First-principles data

Zn4Se2TeS (space group I-42m); Stillinger-Weber (force field); bulk modulus 76 GPa
yttrium scandium indium nitride (YScIn2N4) (space group Pmm2); PET-MAD-S 1.6 (machine-learned potential); bulk modulus 182 GPa
Zn4TeSe3 (space group P-43m); PBE; bulk modulus 52 GPa
zirconium titanium chromium nitride (Zr2Ti2CrN5) (space group Immm); SevenNet-0 (machine-learned potential); bulk modulus 252 GPa
intermetallic Ta4RuNi (space group I422); MACE-MPA-0 (machine-learned potential); bulk modulus 230 GPa
magnesium indium aluminum oxide (Mg2In3AlO8) (space group R-3m); MACE-MPA-0 (machine-learned potential); bulk modulus 140 GPa
Cd4Zn2TeS5 (space group C2); PET-MAD-S 1.6+D3(BJ) (machine-learned potential); bulk modulus 61 GPa
intermetallic Fe4CoNi2 (space group R-3m); MEAM (force field); bulk modulus 185 GPa
zinc-blende CdS (space group F-43m); PET-OMAD-S+D3(BJ) (machine-learned potential); bulk modulus 65 GPa [observed: CdS (P63mc): bulk modulus 59 GPa]
cadmium zinc chloride (Cd2ZnCl6) (space group C2/m); PET-OMAD-S+D3(BJ) (machine-learned potential); bulk modulus 26 GPa
zinc-blende BAs; PET-OMAD-S+D3(BJ) (machine-learned potential); bulk modulus 140 GPa [observed: bulk modulus 148 GPa (cubic)]
RbSb2S4 (space group P-1); PET-MAD-S 1.6+D3(BJ) (machine-learned potential) (remark: doubtful: it relaxed to a cell whose proportions differ from the given one's by over 8%); bulk modulus 19 GPa
Cd2SeS (space group P-4m2); Stillinger-Weber (force field); bulk modulus 57 GPa
CsLaZnTe3 (space group Cmcm); PET-MAD-S 1.6 (machine-learned potential); bulk modulus 17 GPa
Zr3Si3N8 (space group Pm); MACE-MPA-0 (machine-learned potential); bulk modulus 126 GPa
CdHgZn3S5 (space group R3m); Stillinger-Weber (force field); bulk modulus 84 GPa
HfTi2VO8 (space group Cm); SevenNet-0 (machine-learned potential); bulk modulus 155 GPa
Y4As2S3 (space group P-6m2); r2SCAN; bulk modulus 69 GPa
Al; PBE; bulk modulus 78 GPa [observed: bulk modulus 72 GPa (approximate value)]
Ti2GaAl (space group Pmmm); r2SCAN; bulk modulus 125 GPa
titanium aluminum gallium oxide (TiAlGa2O6) (space group R3); MACE-MPA-0 (machine-learned potential); bulk modulus 191 GPa
cobalt zinc silicide (Co3ZnSi5) (space group P3m1); PBE; bulk modulus 154 GPa
NaNbSeS (space group P-6m2); LDA; bulk modulus 82 GPa
SrCaMg4 (space group P63mc); MACE-MPA-0 (machine-learned potential); bulk modulus 28 GPa